Calculated properties

1. Ag3Pt5 in C2/m, copper-on-silver substitution (site 1 of 2), 1 in 9: TASK density of states within about 0.4 eV of the Fermi energy 0.812 states/eV per atom
2. HfCu2Ba2S5 (0 1 0) surface in C2/m, 3.9 Å film: DFT (PBEsol) VBM depth below vacuum 4.8 eV
3. Al10Co2NbTi in I4/mmm: PET-OMat-S (machine-learned potential) atomic volume 15 Å³ per atom
4. Ir3Co4Pt in P4mm, (110) surface, 7.5 Å film: DFT (r2SCAN) E_vac − E_F 5.1 eV
5. Sn3PdBa, (100)-oriented slab, about 10 Å thick, with Pt for the outermost Pd: BLYP (remark: doubtful) density of states within about 0.2 eV of the Fermi energy 0.467 states/eV per atom
6. CoLaMg2Ba in P4/mmm: DFT (PBEsol) density of states within about 0.4 eV of the Fermi energy 0.773 states/eV per atom
7. Co3W (1 0 0) surface in I4/mmm, 7.1 Å film: DFT (r2SCAN) (remark: doubtful) calculated energy band gap 0.0 eV
8. MnCuSrTe3 in P21/m: hybrid DFT (HSE06) density of states within about 0.4 eV of the Fermi energy 0.402 states/eV per atom, spin polarization ratio near the Fermi energy 70.95 %, maximum local spin moment 4.493 μ_B